DFT results

BaPd2AuP (space group P4/nmm, No. 129); r2SCAN; zz component of the Au electric-field-gradient tensor in its principal axis system: -29.4 ×10²¹ V/m²; Au quadrupolar asymmetry parameter ηQ: 0.00